| Compound | Space group | Functional | Spectral width of the indefinite-permittivity range [eV] | Interband ε2 averaged over 800–2500 nm |
|---|---|---|---|---|
| AlInMg2 | Pmmm | r2SCAN | 0.00 | 24 |